We ran rev-vdW-DF2 on arsenic substituting for niobium (As_Nb) (site 1 of 2) in niobium diselenide (NbSe2) (P63/mmc) (on 1 of 12 sublattice sites) (remark: doubtful: it includes the strain energy of another functional's geometry) and found that its substitution energy E_sub is 3.21 eV.
When ruthenium substituting for cobalt (Ru_Co) in Zr3Co2PtAl3 (P-62m) (on 1 of 6 sublattice sites) is calculated with PBEsol, the substitution energy E_sub is -0.10 eV.